HSE06 on r²SCAN+rVV10 geometries run on Pca2₁ Hf0.5Zr0.5O2 with 6.25% Gd on cation sites, compensated by vacancies on 1.56% of O sites, (111) film at +1% biaxial strain, one quasi-random Hf15Zr15Gd2O63 cell, lowest unconstrained path found for polarization reversal in 32 formula units (remark: not checked against measurements) finished: polarization switching barrier = 30.4 meV per formula unit
DFT (LDA) run on polar orthorhombic (Pca21) HfO2 with Gd on 12.5% of the cation sites and compensating vacancies on 3.12% of the O sites, stress-free, one quasi-random Hf28Gd4O62 cell, uniform polarization reversal with oxygen crossing the cation planes, through Pbcm (remark: not checked against measurements) finished: polarization switching barrier = 174.8 meV per formula unit, energy difference between the reversed and initial states at fixed dopant positions = 24.2 meV per formula unit, P_s = ΔP/2 along the c axis = 70.2 μC/cm2
DFT (LDA) run on Pca2₁ ZrO2 with 9.38% Ge on the cation sites, stress-free, one quasi-random Zr29Ge3O64 cell, lowest unconstrained path found for polarization reversal in 32 formula units (remark: not checked against measurements; the polar phase is strongly distorted; the path passes a structure below both polar states) finished: polarization switching barrier = 1.6 meV per formula unit
DFT (LDA) run on scandium-doped wurtzite AlN, 16.7% of cation sites, column-ordered along the c direction, stress-free, Al40Sc8N48 cell, uniform polarization reversal through the layered hexagonal structure (remark: not checked against measurements) finished: polarization switching barrier = 125.7 meV per formula unit, energy difference between the reversed and initial states at fixed dopant positions = 0.0 meV per formula unit
DFT (LDA) run on o-HfO2 (Pca2₁, polar), (111) film at -1% biaxial strain, uniform polarization reversal with the polar and spacer layers swapping roles (remark: not checked against measurements; the band's highest image may be no saddle; another path to the same state is lower) finished: polarization switching barrier = 106.3 meV per formula unit
HSE06 on r²SCAN+rVV10 geometries run on Pca21-phase Hf0.5Zr0.5O2 doped with 12.5% La and 6.25% Ge (cation-site basis) and containing 3.12% compensating O vacancies (O-site basis), stress-free, one quasi-random Hf13Zr13La4Ge2O62 cell, lowest unconstrained path found for polarization reversal in 32 formula units (remark: not checked against measurements) finished: polarization switching barrier = 103.0 meV per formula unit
r²SCAN+rVV10 run on Pca2₁ HfO2 with 9.38% Cd on cation sites, compensated by vacancies on 4.69% of O sites, stress-free, one quasi-random Hf29Cd3O61 cell, uniform polarization reversal with oxygen crossing the cation planes, through Pbcm (remark: not checked against measurements; includes an atom's hop to another site) finished: polarization switching barrier = 171.4 meV per formula unit, energy difference between the reversed and initial states at fixed dopant positions = 25.9 meV per formula unit, P_s = ΔP/2 along the c axis = 69.0 μC/cm2
HSE06 on r²SCAN+rVV10 geometries run on Pca2₁ HfO2 with 25% Zr on the cation sites, stress-free, one quasi-random Hf24Zr8O64 cell, uniform polarization reversal with the polar and spacer layers swapping roles (remark: not checked against measurements; may be too low, as this method's own top may lie elsewhere; another path to the same state is lower) finished: polarization switching barrier = 49.4 meV per formula unit
DFT-r2SCAN run on wurtzite-type GaN with yttrium substituted on 8.33% of the cation sites, (0001) film at -3% biaxial strain, one quasi-random Ga44Y4N48 cell, lowest unconstrained path found for polarization reversal in 48 formula units (remark: not checked against measurements) finished: polarization switching barrier = 102.3 meV per formula unit
DFT (LDA) run on Pca2₁ HfO2 with 18.8% Ce on the cation sites, stress-free, one quasi-random Hf26Ce6O64 cell, uniform polarization reversal with oxygen crossing the cation planes, through Pbcm (remark: not checked against measurements) finished: polarization switching barrier = 146.0 meV per formula unit, energy difference between the reversed and initial states at fixed dopant positions = 1.6 meV per formula unit, P_s = ΔP/2 along the c axis = 74.6 μC/cm2
DFT-r2SCAN run on Pca2₁ Hf0.5Zr0.5O2 with 6.25% Ge on the cation sites, stress-free, one quasi-random Hf15Zr15Ge2O64 cell, uniform polarization reversal through the tetragonal structure (remark: not checked against measurements) finished: polarization switching barrier = 27.7 meV per formula unit, energy difference between the reversed and initial states at fixed dopant positions = 9.6 meV per formula unit, P_s = ΔP/2 along the c axis = 42.0 μC/cm2
HSE06 on r²SCAN+rVV10 geometries run on o-ZrO2 (Pca2₁, polar), (001) film at -1% biaxial strain, lowest unconstrained path found for polarization reversal in 32 formula units (remark: not checked against measurements) finished: polarization switching barrier = 34.8 meV per formula unit
HSE06 on r²SCAN+rVV10 geometries run on o-Hf0.5Zr0.5O2 (Pca2₁, polar), (001) film at -3% biaxial strain, one quasi-random Hf16Zr16O64 cell, uniform polarization reversal with oxygen crossing the cation planes, through Pbcm (remark: not checked against measurements) finished: polarization switching barrier = 130.0 meV per formula unit
r²SCAN+rVV10 run on polar orthorhombic (Pca21) ZrO2 with In on 12.5% of the cation sites and compensating vacancies on 3.12% of the O sites, stress-free, one quasi-random Zr28In4O62 cell, lowest unconstrained path found for polarization reversal in 32 formula units (remark: not checked against measurements) finished: polarization switching barrier = 26.9 meV per formula unit
DFT (LDA) run on Pca2₁ HfO2 with 3.12% Ba on cation sites, compensated by vacancies on 1.56% of O sites, (111) film at +1% biaxial strain, one quasi-random Hf31BaO63 cell, uniform polarization reversal with oxygen crossing the cation planes, through Pbcm (remark: not checked against measurements) finished: polarization switching barrier = 161.9 meV per formula unit, energy difference between the reversed and initial states at fixed dopant positions = 1.6 meV per formula unit, P_s = ΔP/2 along the c axis = 65.9 μC/cm2
DFT-PBEsol run on Pca2₁ Hf0.5Zr0.5O2 with 3.12% Be on cation sites, compensated by vacancies on 1.56% of O sites, stress-free, one quasi-random Zr16Hf15BeO63 cell, uniform polarization reversal with the polar and spacer layers swapping roles (remark: not checked against measurements; another path to the same state is lower) finished: polarization switching barrier = 103.6 meV per formula unit
HSE06 on r²SCAN+rVV10 geometries run on wurtzite Al0.67Sc0.33N with La on 2.08% of the cation sites, stress-free, one quasi-random Al31Sc16LaN48 cell, lowest unconstrained path found for polarization reversal in 48 formula units (remark: not checked against measurements) finished: polarization switching barrier = 66.7 meV per formula unit
DFT-r2SCAN run on Pca21-phase HfO2 doped with 6.25% Al and 6.25% Sc (cation-site basis) and containing 3.12% compensating O vacancies (O-site basis), stress-free, one quasi-random Hf28Al2Sc2O62 cell, uniform polarization reversal with the polar and spacer layers swapping roles (remark: not checked against measurements) finished: polarization switching barrier = 41.8 meV per formula unit, energy difference between the reversed and initial states at fixed dopant positions = 28.2 meV per formula unit, P_s = ΔP/2 along the c axis = 40.0 μC/cm2
DFT (LDA) run on Pca2₁ Hf0.5Zr0.5O2 with 6.25% Ce on the cation sites, (001) film at -3% biaxial strain, one quasi-random Hf15Zr15Ce2O64 cell, uniform polarization reversal with oxygen crossing the cation planes, through Pbcm (remark: not checked against measurements) finished: polarization switching barrier = 107.1 meV per formula unit, energy difference between the reversed and initial states at fixed dopant positions = -0.4 meV per formula unit, P_s = ΔP/2 along the c axis = 69.0 μC/cm2
DFT-r2SCAN run on Pca2₁ HfO2 with 3.12% Ca on cation sites, compensated by vacancies on 1.56% of O sites, (001) film at +2% biaxial strain, one quasi-random Hf31CaO63 cell, uniform polarization reversal with oxygen crossing the cation planes, through Pbcm (remark: not checked against measurements) finished: polarization switching barrier = 185.8 meV per formula unit, energy difference between the reversed and initial states at fixed dopant positions = 0.0 meV per formula unit, P_s = ΔP/2 along the c axis = 71.1 μC/cm2
DFT-PBEsol run on Pca2₁ HfO2 with 12.5% Lu on cation sites, compensated by vacancies on 3.12% of O sites, stress-free, one quasi-random Hf28Lu4O62 cell, uniform polarization reversal with the polar and spacer layers swapping roles (remark: not checked against measurements) finished: polarization switching barrier = 48.4 meV per formula unit, energy difference between the reversed and initial states at fixed dopant positions = 36.5 meV per formula unit, P_s = ΔP/2 along the c axis = 44.4 μC/cm2
HSE06 on r²SCAN+rVV10 geometries run on Pca2₁ HfO2 with 3.12% Ca on cation sites, compensated by vacancies on 1.56% of O sites, stress-free, one quasi-random Hf31CaO63 cell, uniform polarization reversal through the tetragonal structure (remark: not checked against measurements) finished: polarization switching barrier = 60.1 meV per formula unit
DFT-PBEsol run on Pca2₁ ZrO2 with 3.12% Ca on cation sites, compensated by vacancies on 1.56% of O sites, (111) film at 0% biaxial strain, one quasi-random Zr31CaO63 cell, uniform polarization reversal through the tetragonal structure (remark: not checked against measurements) finished: polarization switching barrier = 31.8 meV per formula unit, energy difference between the reversed and initial states at fixed dopant positions = 12.9 meV per formula unit, P_s = ΔP/2 along the c axis = 49.4 μC/cm2
r²SCAN+rVV10 run on polar orthorhombic (Pca21) ZrO2 with Ge on 6.25% of the cation sites, with the dopants filling adjacent cation planes in turn, normal to the polar phase's c axis, stress-free, Zr30Ge2O64 cell, lowest unconstrained path found for polarization reversal in 32 formula units (remark: not checked against measurements) finished: polarization switching barrier = 2.3 meV per formula unit
r²SCAN+rVV10 run on polar orthorhombic (Pca21) HfO2 with In on 6.25% of the cation sites and Nb on 6.25% of the cation sites, stress-free, one quasi-random Hf28In2Nb2O64 cell, uniform polarization reversal with oxygen crossing the cation planes, through Pbcm (remark: not checked against measurements) finished: polarization switching barrier = 157.1 meV per formula unit, energy difference between the reversed and initial states at fixed dopant positions = 1.3 meV per formula unit, P_s = ΔP/2 along the c axis = 67.9 μC/cm2
HSE06 on r²SCAN+rVV10 geometries run on Pca2₁ Hf0.5Zr0.5O2 with 6.25% Y on cation sites, compensated by vacancies on 1.56% of O sites, (001) film at -1% biaxial strain, one quasi-random Hf15Zr15Y2O63 cell, uniform polarization reversal through the tetragonal structure (remark: not checked against measurements) finished: polarization switching barrier = 42.9 meV per formula unit
DFT-r2SCAN run on wurtzite Al0.75Sc0.25N with Zn on 18.8% of the cation sites and compensating vacancies on 6.25% of the N sites, stress-free, one quasi-random Al27Sc12Zn9N45 cell, uniform polarization reversal through the layered hexagonal structure (remark: not checked against measurements) finished: polarization switching barrier = 72.5 meV per formula unit, energy difference between the reversed and initial states at fixed dopant positions = -6.2 meV per formula unit
r²SCAN+rVV10 run on polar orthorhombic (Pca21) Hf0.5Zr0.5O2 with Ca on 3.12% of the cation sites and compensating vacancies on 1.56% of the O sites, stress-free, one quasi-random Zr16Hf15CaO63 cell, uniform polarization reversal with the polar and spacer layers swapping roles (remark: not checked against measurements; the band's highest image may be no saddle; another path to the same state is lower) finished: polarization switching barrier = 104.2 meV per formula unit
HSE06 on r²SCAN+rVV10 geometries run on wurtzite-type AlN with yttrium substituted on 33.3% of the cation sites, stress-free, one quasi-random Al32Y16N48 cell, uniform polarization reversal through the layered hexagonal structure (remark: not checked against measurements) finished: polarization switching barrier = 200.0 meV per formula unit
r²SCAN+rVV10 run on wurtzite-type GaN with erbium substituted on 33.3% of the cation sites, stress-free, one quasi-random Ga32Er16N48 cell, lowest unconstrained path found for polarization reversal in 48 formula units (remark: not checked against measurements) finished: polarization switching barrier = 64.5 meV per formula unit
DFT (LDA) run on Lu,Nb-codoped polar orthorhombic HfO2 (Pca2₁) with 6.25% Lu and 6.25% Nb on the cation sites, stress-free, one quasi-random Hf28Lu2Nb2O64 cell, uniform polarization reversal through the tetragonal structure (remark: not checked against measurements) finished: polarization switching barrier = 66.7 meV per formula unit, energy difference between the reversed and initial states at fixed dopant positions = -2.2 meV per formula unit, P_s = ΔP/2 along the c axis = 57.1 μC/cm2
DFT-PBEsol run on polar orthorhombic (Pca21) HfO2 with Be on 6.25% of the cation sites and compensating vacancies on 3.12% of the O sites, stress-free, one quasi-random Hf30Be2O62 cell, uniform polarization reversal with the polar and spacer layers swapping roles (remark: not checked against measurements; another path to the same state is lower) finished: polarization switching barrier = 72.4 meV per formula unit